First-principles data

When N substituting for O (3-fold site) in M-type GdTaO4 (C2/c) (1 in 16) is calculated with MACE-MPA-0 (machine-learned potential), the substitution energy is 4.67 eV.